Simulation summary

According to PBEsol on HSE06 geometries, the hydrogen interstitial neighboring carbon substituting for nitrogen in wurtzite AlN in P63mc, hexagonal (charge +1, spin 1/2, about Cs symmetry, nucleus: Al with 3 N at 1.87 to 1.88 Å and 1 C at 2.00 Å, 2.0 Å from the atom with the most spin) (remark: the isotropic part lacks core polarization) has an isotropic component of the aluminum-27 hyperfine interaction of -13.9 MHz and a b(²⁷Al) = (A_∥ − A_iso)/2 of 0.01 MHz.